DFT results

Q: What does r2SCAN give for SrCaPt2Al6 [Amm2]?
A: The V/N is 20 Å^3/atom.

Task: estimate the PBEsol result for CaNiO3 [I4/mcm] (remark: doubtful).
Answer: V/N 10 Å^3/atom

Q: What does PBEsol give for monoclinic FeMoCr2Ta2 [C2/m, No. 12]?
A: The V/N is 14 Å^3/atom.

Task: estimate the HSE06 result for orthorhombic ordered Mg0.5Zn0.5Se [Cmmm, No. 65].
Answer: V/N 26 Å^3/atom

Task: estimate the HSE06 result for tetragonal Ni2Ru4Sc3Hf3 [I4/mmm, No. 139].
Answer: V/N 16 Å^3/atom

Q: What does PET-OMat-S (machine-learned potential) give for tetragonal Ga6Ni2Ru3Co [I4mm, No. 107]?
A: The V/N is 13 Å^3/atom.

Q: What does PBEsol give for orthorhombic Ni2PdRuB2 [Fmm2, No. 42]?
A: The V/N is 10 Å^3/atom.

Q: What does PBEsol give for BaFeCuGa5 [C2/m]?
A: The V/N is 18 Å^3/atom.